Computed values

We ran MACE-MPA-0 (machine-learned potential) on the (110) surface of Zr5VRu4 (P4/mmm) (4.6 Å film) (remark: not the ground state) and found that its surface energy is 1.71 J/m².
We ran PBEsol+D3(BJ) on Na5Cl4Br (010) (C2/m) (8.0 Å film) (remark: doubtful: it includes the strain energy of another functional's geometry) and found that its surface energy is 0.50 J/m².
We ran PBEsol on WMo2Cr (110) (F-43m) (8.7 Å film) (remark: doubtful) and found that its surface energy is 3.30 J/m².
We ran r2SCAN on TaV2Mn3 (101) (P4/mmm) (8.3 Å film) and found that its surface energy is 3.56 J/m².
We ran HSE06 on AuAsTe (100) (P-1) (11.8 Å film) (remark: doubtful: it includes the strain energy of another functional's geometry) and found that its surface energy is 0.28 J/m².
When CoNi4Cu (101) (P4/mmm) (4.8 Å film) is calculated with EAM (force field), the surface energy is 2.00 J/m².
When the (010) surface of Mg3S2Se (Cc) (18.3 Å film) is calculated with LDA (remark: doubtful: it includes the strain energy of another functional's geometry), the surface energy is 0.63 J/m².
We ran PET-OMAD-S (machine-learned potential) on ScCuGe (10-10) (P-62m) (22.3 Å film) and found that its surface energy is 1.77 J/m².
When MgTaPt2 (110) (P4/mmm) (12.1 Å film) is calculated with HISS+SOC (remark: doubtful: it includes the strain energy of another functional's geometry), the surface energy is 2.20 J/m².
We ran HSE12 on the (100) surface of La2Rh2In (P4/mbm) (11.4 Å film) (remark: doubtful: it includes the strain energy of another functional's geometry) and found that its surface energy is 1.00 J/m².
When AlP (001) (P4_2/mnm) (7.8 Å film) is calculated with HSE06, the surface energy is 0.91 J/m².
When the (10-10) surface of Ga3Al2SbN3As3 (P31m) (15.4 Å film) is calculated with LDA (remark: doubtful: it includes the strain energy of another functional's geometry), the surface energy is -0.36 J/m².